Calculations on Sn2Si3 (Imm2) with DFT-r2SCAN yield a formation energy of 0.16 eV per atom.
Calculations on Na4AgAlSn2 (C2/m) with DFT-PBEsol yield a formation energy of -0.14 eV per atom.
Calculations on 413 MAX phase Ti4AlN3 with optB88-vdW (remark: doubtful: it includes the strain energy of another functional's geometry) yield a formation energy of -1.81 eV per atom.
Calculations on KAu2Br3 (Cmcm) with PBE+D3 (remark: doubtful: it includes the strain energy of another functional's geometry) yield a formation energy of -0.59 eV per atom.